DFT results

DFT (r2SCAN) run on Lu2O3 (lutetium oxide) (Ia-3, cubic) finished: calculated direct band gap = 4.08 eV [expt.: band gap = 5.8 eV (cubic)]
PBE0 run on TlBiTe2 (thallium bismuth telluride) (R-3m, rhombohedral), r2SCAN+rVV10 optimized structure finished: calculated direct band gap = 1.16 eV